First-principles data

crystal & symmetry & functional & electron-phonon coupling strength λ & 300 K electron mean free path [nm] \\
\hline
RhNiZn2 & Fm-3m & PBEsol & 0.077 & 35.45 \\
AgAl$_2$Ru$_2$Ti & No. 65 & r2SCAN & 0.340 & 7.007 \\